DFT results

With PBEsol on HSE06 geometries, we obtain for a selenium dopant on an oxygen site ($\mathrm{Se_{O}}$) in monoclinic HfO$_2$ (No. 14) (charge state -1, total spin 1/2, O site with CN = 3 (avg. O–Hf 2.08 Å), point group ≈ C1) a spin population summed over all Hf atoms of 0.65 electrons, a spin population summed over all O atoms of 0.34 electrons and a spin population summed over all Se atoms of 0.01 electrons.
With DD-PBE0 on HSE06 geometries, we obtain for the yttrium-vacancy pair ($\mathrm{Y_{Zr}}$–$\mathrm{V_{O}}$) in ordered Hf$_{0.5}$Zr$_{0.5}$O$_2$ (No. 7) (ferroelectric orthorhombic phase with alternating (001) planes of Hf and Zr, q = 0, S = 1/2, at the O site neighboring 1 Hf and 2 Zr at 2.11 Å on average, near-C1 symmetry) a spin population summed over all Hf atoms of 0.26 electrons, a spin population summed over all O atoms of 0.35 electrons, a spin population summed over all Y atoms of 0.20 electrons and a spin population summed over all Zr atoms of 0.19 electrons.